DFT results

## ScAlN2 (space group R3m), S substituting for N (next to 4 Sc), 1 in 16
r²SCAN results
calculated width of the largest electronic gap close to E$_{F}$: 1.679 eV
calculated HOMO-LUMO gap: 0.801 eV

## C40 MoSi$_{2}$, point defect Pb$_{Si}$, 1 in 18
r²SCAN results
lattice parameter a: 4.647 Å
c-axis length: 6.647 Å
average nearest-neighbor distance at the 10-coordinate dopant site: 2.744 Å
relative variation of the volume per atom: 3.677 %